r2SCAN, for the best-conducting or the mean polarisation run on LiAuSn (P63/mmc) finished: lowest plasmon energy ħω_p (highest-conductivity or averaged polarization) = 10.26 eV
r2SCAN, for the best-conducting or the mean polarisation run on Sc3CuC4 (Immm) finished: lowest plasmon energy ħω_p (highest-conductivity or averaged polarization) = 18.81 eV
r2SCAN, for the best-conducting or the mean polarisation run on CsRbAu (Pnma) finished: lowest plasmon energy ħω_p (highest-conductivity or averaged polarization) = 2.16 eV
r2SCAN, for the best-conducting or the mean polarisation run on Nb13Pt3 (Fm-3), wavelength: 633, thickness: 10 finished: lowest plasmon energy ħω_p (highest-conductivity or averaged polarization) = 22.47 eV